Calculated properties

orthorhombic HgMg3Te2Se2 (space group Cmm2, no. 35) by HSE06 hybrid DFT (remark: doubtful: it includes the strain energy of another functional's geometry) → mixing enthalpy with respect to P-43m HgMg3Se4 and P-43m HgMg3Te4 16.74 meV/atom